DFT results

ordered Ga0.75In0.25As0.75Sb0.25 (Cm, no. 8) | DFT-PBEsol | reflectance at 589 nm: 44.16 % | refractive index n (λ = 589 nm): 4.194 | refractive index n (λ = 193 nm): 0.899 | imaginary part of the refractive index at 193 nm: 2.404
La2VAsO8 (I-4m2, no. 119) | HSE06+BSE | reflectance at 589 nm: 11.01 % | refractive index n (λ = 589 nm): 1.993
Ba2AgB2S6 (C2/m, no. 12) | DFT-r2SCAN | reflectance at 589 nm: 10.50 % | refractive index n (λ = 589 nm): 1.934 | imaginary part of the refractive index at 589 nm: 0.188 | refractive index n (λ = 193 nm): 2.318 | imaginary part of the refractive index at 193 nm: 1.289
IrSn2Pb2 (Pnc2) | SCAN+rVV10 | reflectance at 589 nm: 59.74 % | refractive index n (λ = 193 nm): 0.840 | imaginary part of the refractive index at 193 nm: 2.255
Cu2ZnGeSe4 (Fmm2) | DFT-PBEsol | reflectance at 589 nm: 27.72 % | refractive index n (λ = 589 nm): 3.063 | imaginary part of the refractive index at 589 nm: 0.666 | refractive index n (λ = 193 nm): 2.041 | imaginary part of the refractive index at 193 nm: 2.186
CuGa2AsS2 (I-4m2, no. 119), indium atom occupying a gallium lattice site (In_{Ga}), 1/10 substitution | DFT-r2SCAN | reflectance at 589 nm: 26.74 % | refractive index n (λ = 589 nm): 3.075 | imaginary part of the refractive index at 589 nm: 0.429 | refractive index n (λ = 193 nm): 2.253 | imaginary part of the refractive index at 193 nm: 2.571
Sc2Zn2Sn (C2/m, no. 12) | DFT-PBEsol | reflectance at 589 nm: 50.71 % | refractive index n (λ = 589 nm): 3.066 | imaginary part of the refractive index at 589 nm: 2.889 | refractive index n (λ = 193 nm): 0.926 | imaginary part of the refractive index at 193 nm: 2.352
Sc2MnMoO6 (R3) | DFT-PBEsol (remark: doubtful: two programs disagree under PBEsol) | reflectance at 589 nm: 12.78 % | imaginary part of the refractive index at 589 nm: 0.818 | imaginary part of the refractive index at 193 nm: 1.231
cadmium(II) selenide (P4_2/mnm, no. 136) | DFT-HSE06 (remark: doubtful: the k-mesh, or the interpolation on it, may be too coarse) | reflectance at 589 nm: 20.19 % | refractive index n (λ = 589 nm): 2.589 | imaginary part of the refractive index at 589 nm: 0.309 [observed: CdSe (hexagonal, 6mm, P63mc): refractive index = 2.54 (at 1150 nm, uniaxial)]
AgAlS2 (P3m1), Ca substituting for Ag, 25% Ca | LAK | reflectance at 589 nm: 16.97 % | refractive index n (λ = 589 nm): 2.393 | imaginary part of the refractive index at 589 nm: 0.126 | refractive index n (λ = 193 nm): 2.745 | imaginary part of the refractive index at 193 nm: 1.621
rutile SnO2 (P42/mnm), Ge substituting for O, 12.5% Ge | DFT-PBEsol | reflectance at 589 nm: 21.58 % | refractive index n (λ = 589 nm): 2.371 | imaginary part of the refractive index at 589 nm: 0.854 | refractive index n (λ = 193 nm): 1.948 | imaginary part of the refractive index at 193 nm: 1.205
Sc2As (P4/nmm) | TPSS | reflectance at 589 nm: 39.15 % | refractive index n (λ = 589 nm): 2.959 | imaginary part of the refractive index at 589 nm: 1.944 | refractive index n (λ = 193 nm): 1.645 | imaginary part of the refractive index at 193 nm: 2.186
cubic perovskite BaNbO3 (Pm-3m) | TASK | reflectance at 589 nm: 76.42 % | refractive index n (λ = 589 nm): 0.127 | imaginary part of the refractive index at 589 nm: 0.938 | refractive index n (λ = 193 nm): 2.361 | imaginary part of the refractive index at 193 nm: 1.294
TiNb2Ge2 (P4/mbm) | DFT-r2SCAN | reflectance at 589 nm: 51.66 % | refractive index n (λ = 589 nm): 3.119 | refractive index n (λ = 193 nm): 2.373 | imaginary part of the refractive index at 193 nm: 2.712
graphite (carbon) (P6_3/mmc, no. 194), cobalt substitutional (Co_{C}) (site 1 of 2), 2.08% Co doping | rev-vdW-DF2 (remark: doubtful: the moment doesn't fit the electron count, so bands are partly filled on this k-mesh) | reflectance at 589 nm: 31.35 % | refractive index n (λ = 589 nm): 2.763 | imaginary part of the refractive index at 589 nm: 1.392 | refractive index n (λ = 193 nm): 0.768 | imaginary part of the refractive index at 193 nm: 0.683
HfCo4Ga3 (P4/mmm, no. 123) | DFT-r2SCAN | reflectance at 589 nm: 51.41 % | refractive index n (λ = 589 nm): 3.536 | imaginary part of the refractive index at 589 nm: 2.921 | refractive index n (λ = 193 nm): 2.001 | imaginary part of the refractive index at 193 nm: 2.165